{"compound": "ruthenium (0001) surface with an ordered (2×2) oxygen adlayer in hcp hollows at 1/4 monolayer coverage", "system": "reaction SiMe3(NMe2) → C5H14NSi* + H* (by C-H scission, on the surface's metal atoms; SiMe3(NMe2) = (dimethylamino)trimethylsilane), 1.01 nm² cell, gas at 10 Pa", "method": "transition-state theory on rev-vdW-DF2//r²SCAN+rVV10", "remark": "this method missed its lab check on sticking probabilities; assumes that the H is carried off", "log10(net TOF / s⁻¹) at 150 °C, without competing reactions": 4.4, "log10(net TOF / s⁻¹) at 250 °C, without competing reactions": 4.3, "log10(net TOF / s⁻¹) at 350 °C, without competing reactions": 3.9, "log10(net TOF / s⁻¹) at 450 °C, without competing reactions": 3.4}
{"compound": "a-Al2O3 slab with 7.2 surface OH per nm²", "system": "reaction O-H* + AlMe2(OiPr) → O-AlMe(OiPr)* + CH4 (AlMe2(OiPr) = isopropoxodimethylaluminium) at a full inhibitor layer of (dimethylamino)trimethylsilane (bound by SiMe3(NMe2) + H* → SiC3H9* + C2H7N; 2.7 per nm²), less one molecule per cell,, 1.11 nm² cell, gas at 10 Pa", "method": "transition-state theory on HSE06-D3(BJ)//r²SCAN+rVV10", "remark": "not checked against measurements; one patch of a glass that a learned potential made; the slab has a lower form; with estimated vibrations", "log10(net TOF / s⁻¹) at 150 °C, without competing reactions": 4.3, "log10(net TOF / s⁻¹) at 250 °C, without competing reactions": 4.3, "log10(net TOF / s⁻¹) at 350 °C, without competing reactions": 4.3}
{"compound": "a-SiO2 slab with 4.1 surface OH per nm²", "system": "reaction O-H* + Ru(tmm)(CO)3 → O-Ru(CO)3(tmm·H)* (Ru(tmm)(CO)3 = tricarbonyl(trimethylenemethane)ruthenium) at a full inhibitor layer of (3-aminopropyl)triethoxysilane (bound by APTES + H* → SiC7H18NO2* + C2H6O; 1.4 per nm²), less one molecule per cell,, 1.45 nm² cell, gas at 10 Pa", "method": "transition-state theory on rev-vdW-DF2//r²SCAN+rVV10", "remark": "not checked against measurements; from a constrained structure, not a true saddle; one patch of a glass that a learned potential made; the product can fall back, so it assumes a further step that takes 1 s; the slab has a lower form; with estimated vibrations", "log10(net TOF / s⁻¹) at 150 °C, without competing reactions": -9.6, "log10(net TOF / s⁻¹) at 250 °C, without competing reactions": -8.9, "log10(net TOF / s⁻¹) at 350 °C, without competing reactions": -9.7}
{"compound": "a-Si3N4 slab terminated by NH2 (4.3 nm⁻²) and NH (4.3 nm⁻²)", "system": "reaction N-H* + Hf(MeCp)2Me(OMe) → N-Hf(MeCp)2(OMe)* + CH4 (Hf(MeCp)2Me(OMe) = methoxo(methyl)bis(methylcyclopentadienyl)hafnium) at a full inhibitor layer of acetylacetone (enol) (bound by Hacac + NH2* → C5H7O2* + NH3; 3.4 per nm²), less one molecule per cell,, 1.16 nm² cell, gas at 10 Pa", "method": "transition-state theory on optB88-vdW//r²SCAN+rVV10", "remark": "not checked against measurements; an unconfirmed saddle; its edge-sharing tetrahedra may be unusually reactive; one patch of a glass that a learned potential made; the separated products may be too high; the slab has a lower form; with estimated vibrations", "log10(net TOF / s⁻¹) at 150 °C, without competing reactions": -16.6, "log10(net TOF / s⁻¹) at 250 °C, without competing reactions": -14.3, "log10(net TOF / s⁻¹) at 350 °C, without competing reactions": -12.8}
{"compound": "clean W(110) surface", "system": "reaction [C5H7O2]* + HfCp(OMe)3 → OMe* + [C5H7O2]Hf(C5H5)(OMe)2* (HfCp(OMe)3 = (cyclopentadienyl)trimethoxohafnium) at a full inhibitor layer of acetylacetone (enol) (bound by Hacac → C5H7O2* + ½ H2; 2.7 per nm²), 1.48 nm² cell, gas at 10 Pa", "method": "transition-state theory on r²SCAN+rVV10", "remark": "not checked against measurements; the product can fall back, so it assumes a further step that takes 1 s; with estimated vibrations", "log10(net TOF / s⁻¹) at 150 °C, without competing reactions": -26.9, "log10(net TOF / s⁻¹) at 250 °C, without competing reactions": -25.4, "log10(net TOF / s⁻¹) at 350 °C, without competing reactions": -24.4}
{"compound": "a-HfO2 slab with 6.7 surface OH per nm²", "system": "reaction C3H9OSi* + H* → C3H10OSi at a full inhibitor layer of (diethylamino)trimethylsilane (bound by SiMe3(NEt2) + H* → SiC3H9* + C4H11N; 2.5 per nm²), 1.19 nm² cell", "method": "transition-state theory on r²SCAN+rVV10", "remark": "this method missed its lab check on layers' densities and losses; one patch of a glass that a learned potential made; the loss may only thin the layer", "log10(net TOF / s⁻¹) at 150 °C, without competing reactions": -4.0, "log10(net TOF / s⁻¹) at 250 °C, without competing reactions": 0.5, "log10(net TOF / s⁻¹) at 350 °C, without competing reactions": 3.4, "log10(net TOF / s⁻¹) at 450 °C, without competing reactions": 5.2}
{"compound": "clean Cu(111) surface", "system": "reaction HfCl4 → HfCl3* + Cl* at a full inhibitor layer of 1-octanethiol (bound by OctSH → C8H17S* + ½ H2; 6.1 per nm²), 1.48 nm² cell, gas at 10 Pa", "method": "transition-state theory on r²SCAN+rVV10", "remark": "not checked against measurements; from a constrained structure, not a true saddle; the final products' energy is unknown; the inhibitors move aside, over an unknown barrier; with estimated vibrations", "log10(net TOF / s⁻¹) at 150 °C, without competing reactions": -36.5, "log10(net TOF / s⁻¹) at 250 °C, without competing reactions": -29.5, "log10(net TOF / s⁻¹) at 350 °C, without competing reactions": -24.7}